DFT results

[HSE06 ΔSCF on r2SCAN geometries] non-crystalline InGaZnO4 formed by cooling at 3 kelvin per picosecond, Ga atom (neighbours O at 1.76, 1.79 and 1.81 Å; nearest metal Zn at 3.10 Å; 2.25 Å from the defect) at an O vacancy (charge +2; the missing O was bonded to 1 In and 2 Ga; nearest metals Ga at 2.2 Å, In at 2.5 Å, Ga at 2.7 Å, Ga at 3.2 Å and In at 3.7 Å) (remark: not checked against measurements; a learned potential made the glass; includes a lasting rearrangement of the glass; without the cell's charged background, about 0.2 eV higher per unit of positive charge): core-level Ga 2p binding-energy shift (relative to its element's mean in the defect-free film) = 0.94 eV